Simulation summary

We ran DFT (PBEsol) on Rh3PbGe2 [P21/c] and found that its cell volume per atom is 16.4 Å3/atom.

We ran DFT (PBEsol) on K2Na5O2Br3 [I4/mmm] and found that its cell volume per atom is 22.4 Å3/atom.

When Ba1 Ni4 Pr3 [P2$_{1}$/m] is calculated with DFT (r2SCAN), the cell volume per atom is 24.1 Å3/atom.

We ran r²SCAN+rVV10 on alpha-mercurous molybdate and found that its cell volume per atom is 15.9 Å3/atom.

When potassium lanthanum fluoride [P4/mmm] is calculated with DFT (r2SCAN), the cell volume per atom is 17.1 Å3/atom.

When Sb1 Te1 Y1 [I4/mmm] is calculated with r²SCAN+rVV10, the cell volume per atom is 28.1 Å3/atom.

When Cs2NaLaBr6 [I4/m] is calculated with DFT (r2SCAN), the cell volume per atom is 38.7 Å3/atom.

When F9 Pb1 Sb1 [C2/c] is calculated with optB86b-vdW, the cell volume per atom is 14.5 Å3/atom.

We ran r²SCAN+rVV10 on H1 N2 Rb1 Si1 [Pca2$_{1}$] and found that its cell volume per atom is 12.6 Å3/atom.

We ran DFT (r2SCAN) on Zr4Ir4Sb4O [Cmm2] (no spin) and found that its cell volume per atom is 20.1 Å3/atom.

We ran DFT (r2SCAN) on Ir2 Zn1 Zr2 [Immm] and found that its cell volume per atom is 17.9 Å3/atom.

When Ba2 Sb2 Sr1 [Pnma] is calculated with DFT (r2SCAN), the cell volume per atom is 42.7 Å3/atom.

We ran DFT (PBE) on BaRuSi [P4/nmm] and found that its cell volume per atom is 29.3 Å3/atom.

When HgBe12S13 [R3] is calculated with hybrid DFT (HSE06), the cell volume per atom is 15.0 Å3/atom.

We ran DFT (r2SCAN) on Cu3VSe4 [P-43m] and found that its cell volume per atom is 21.7 Å3/atom.

When CsCaP [P63/mmc] is calculated with r²SCAN+rVV10, the cell volume per atom is 37.3 Å3/atom.